DFT results

NiMnP2O7 [C2] was studied in r²SCAN+U, where its rate of change of the band gap with pressure equals 16.2 meV/GPa, its calculated derivative of the band gap with respect to ln V equals -2.19 eV, its calculated hydrostatic deformation potential of the lowest direct gap (dE/d ln V) equals -2.28 eV, its relative change in magnetic moment per unit volumetric strain, (dM/M)/(dV/V) equals 0.04 and its incompressibility K equals 135 GPa.

CrSbS [P213] was studied in r2SCAN meta-GGA, where its rate of change of the band gap with pressure equals 31.7 meV/GPa, its calculated derivative of the band gap with respect to ln V equals -2.59 eV, its calculated hydrostatic deformation potential of the lowest direct gap (dE/d ln V) equals -1.54 eV, its relative change in magnetic moment per unit volumetric strain, (dM/M)/(dV/V) equals 0.57 and its incompressibility K equals 81.5 GPa.

PtTiS4 [C2/m] was studied in r²SCAN+rVV10, where its rate of change of the band gap with pressure equals -126 meV/GPa, its calculated derivative of the band gap with respect to ln V equals 3.77 eV, its calculated hydrostatic deformation potential of the lowest direct gap (dE/d ln V) equals 3.25 eV and its incompressibility K equals 29.9 GPa.

Within r²SCAN+rVV10, La3CuSnSe7 [P63] is found to have a rate of change of the band gap with pressure of 0.3 meV/GPa, a calculated derivative of the band gap with respect to ln V of -0.02 eV, a calculated hydrostatic deformation potential of the lowest direct gap (dE/d ln V) of -0.12 eV and an incompressibility K of 54.5 GPa.

Within r²SCAN+U, manganese(II) selenate (MnSeO4) [Pmn21] is found to have a rate of change of the band gap with pressure of -39.7 meV/GPa, a calculated derivative of the band gap with respect to ln V of 2.70 eV, a calculated hydrostatic deformation potential of the lowest direct gap (dE/d ln V) of 2.31 eV, a relative change in magnetic moment per unit volumetric strain, (dM/M)/(dV/V) of 0.04 and an incompressibility K of 68.0 GPa.

Within r²SCAN+rVV10, C5H8S2 [P21/c] is found to have a rate of change of the band gap with pressure of -83.1 meV/GPa, a calculated derivative of the band gap with respect to ln V of 1.05 eV, a calculated hydrostatic deformation potential of the lowest direct gap (dE/d ln V) of 0.89 eV and an incompressibility K of 12.7 GPa.

CuFe2(AsO4)2(OH)2 [P-1] was studied in r²SCAN+U, where its rate of change of the band gap with pressure equals -28.9 meV/GPa, its calculated derivative of the band gap with respect to ln V equals 1.91 eV, its relative change in magnetic moment per unit volumetric strain, (dM/M)/(dV/V) equals 0.00 and its incompressibility K equals 65.9 GPa.

C12H24Cl2CuMn2N4O8 [P-1] was studied in r²SCAN+rVV10, where its rate of change of the band gap with pressure equals -7.1 meV/GPa, its calculated derivative of the band gap with respect to ln V equals 0.13 eV, its calculated hydrostatic deformation potential of the lowest direct gap (dE/d ln V) equals 0.19 eV, its relative change in magnetic moment per unit volumetric strain, (dM/M)/(dV/V) equals 0.12 and its incompressibility K equals 18.5 GPa.

Within r2SCAN meta-GGA, Mg2B24C [P-4n2] is found to have a rate of change of the band gap with pressure of -0.6 meV/GPa, a calculated derivative of the band gap with respect to ln V of 0.12 eV, a calculated hydrostatic deformation potential of the lowest direct gap (dE/d ln V) of 0.32 eV and an incompressibility K of 215 GPa.

Within r²SCAN+rVV10, Ba5Bi2OS [P4/mmm] is found to have a rate of change of the band gap with pressure of -47.2 meV/GPa, a calculated derivative of the band gap with respect to ln V of 1.76 eV, a calculated hydrostatic deformation potential of the lowest direct gap (dE/d ln V) of 1.76 eV and an incompressibility K of 37.4 GPa.

Within r2SCAN meta-GGA, SrAl4S7 [Pmn21] is found to have a rate of change of the band gap with pressure of -225 meV/GPa, a calculated derivative of the band gap with respect to ln V of 4.50 eV and an incompressibility K of 20.0 GPa.

Within r2SCAN meta-GGA, AgGa3As2Se2 [P-4m2] is found to have a rate of change of the band gap with pressure of 68.0 meV/GPa, a calculated derivative of the band gap with respect to ln V of -4.35 eV, a calculated hydrostatic deformation potential of the lowest direct gap (dE/d ln V) of -4.35 eV and an incompressibility K of 64.0 GPa.

Ca4Co3C5 [P-1] was studied in r2SCAN meta-GGA, where its rate of change of the band gap with pressure equals 4.3 meV/GPa, its calculated derivative of the band gap with respect to ln V equals -0.34 eV, its calculated hydrostatic deformation potential of the lowest direct gap (dE/d ln V) equals 0.10 eV, its relative change in magnetic moment per unit volumetric strain, (dM/M)/(dV/V) equals 1.20 and its incompressibility K equals 80.3 GPa.

Within r2SCAN meta-GGA, silver sesquioxide (Ag2O3) [Fdd2] is found to have a rate of change of the band gap with pressure of 5.7 meV/GPa, a calculated derivative of the band gap with respect to ln V of -0.48 eV, a calculated hydrostatic deformation potential of the lowest direct gap (dE/d ln V) of -0.01 eV and an incompressibility K of 84.3 GPa.

Within r2SCAN meta-GGA, CaAlSiO4F [C2/c] is found to have a rate of change of the band gap with pressure of 55.7 meV/GPa, a calculated derivative of the band gap with respect to ln V of -7.49 eV, a calculated hydrostatic deformation potential of the lowest direct gap (dE/d ln V) of -7.49 eV and an incompressibility K of 134 GPa.

Within r2SCAN meta-GGA, neodymium aluminum oxide (NdAlO3) [R-3c] (remark: 4f levels left out) is found to have a rate of change of the band gap with pressure of -4.5 meV/GPa, a calculated derivative of the band gap with respect to ln V of 0.94 eV, a calculated hydrostatic deformation potential of the lowest direct gap (dE/d ln V) of 1.18 eV and an incompressibility K of 208 GPa.